Computed values

DFT (r2SCAN) gives Ge substituting for Sb (site 2 of 2) in Al5As2Sb3 [Cm] (1 in 9) a unit cell dimension a of 7.254 Å, a unit-cell parameter b of 21.11 Å, a c of 4.186 Å, a mean distance between the dopant and its 4 nearest neighbours of 2.464 Å and a ΔV/V (per-atom volumes) of -1.510 %.